{"compound": "β-ZrF4(100)", "system": "reaction Zr* + 4 F* + 2 Hhfac(g) → Zr vacancy + ZrF2(hfac)2(g) + 2 HF(g) at a top Zr atom (originally bonded to 6 F), 1.54 nm² cell", "method": "rev-vdW-DF2//r2SCAN+rVV10", "remark": "r2SCAN+rVV10 missed its lab check on which materials etch", "overall ΔE per removed atom [eV]": 2.35}
{"compound": "a-Al2O3 with an areal fluorine density of 7.2×10¹⁴ cm⁻²", "system": "reaction Al* + 3 F* + SiH4(g) → Al vacancy + AlHF2(g) + SiH3F(g) at a top Al atom (originally bonded to 2 O and 2 F), lateral cell area of 1.11 nm²", "method": "RPBE//r2SCAN+rVV10", "remark": "r2SCAN+rVV10 missed its lab check on which materials etch; one patch of a glass that a learned potential made; the surface is metastable, as it has a lower form", "overall ΔE per removed atom [eV]": 2.21}
{"compound": "α-AlF3(01-12), 5c site", "system": "reaction Al* + 3 F* + 3 Hacac(g) → Al vacancy + Al(acac)3(g) + 3 HF(g) at a top Al atom (originally bonded to 5 F), lateral cell area of 1.92 nm²", "method": "ωB97M-V//r2SCAN+rVV10", "remark": "r2SCAN+rVV10 missed its lab check on which materials etch", "overall ΔE per removed atom [eV]": 4.12}
{"compound": "β-ZrF4(100) surface", "system": "reaction Zr* + 4 F* + Hacac(g) → Zr vacancy + ZrF3(acac)(g) + HF(g) at a top Zr atom (originally bonded to 6 F), lateral cell area of 1.54 nm²", "method": "ωB97M-V//r2SCAN+rVV10", "remark": "r2SCAN+rVV10 missed its lab check on which materials etch", "overall ΔE per removed atom [eV]": 3.19}
{"compound": "F-covered monoclinic HfO2(-111), 18.3 F atoms/nm²", "system": "reaction Hf* + 4 F* + 2 CH3COOH(g) → Hf vacancy + HfF2(CH3COO)2(g) + 2 HF(g) at a top Hf atom (originally bonded to already come out onto the surface, 6.3 Å from its site, and has 6 F), rebuilt surface, 1.31 nm² simulation cell", "method": "HSE06-D3(BJ)//r2SCAN+rVV10", "remark": "r2SCAN+rVV10 missed its lab check on which materials etch; the surface has many rebuilt forms, and lower ones may exist; the surface is metastable, as it has a lower form", "overall ΔE per removed atom [eV]": 2.75}